Computed values

SevenNet-l3i5 (machine-learned potential) gives neutral V$_{\mathrm{Si}}$ in ordered Ge$_{0.5}$Si$_{0.5}$O$_2$ in P2$_1$, #4 (24-site supercell, all Δμ = 0 relative to the elemental phases) a formation energy E$_f$ of 15.2 eV.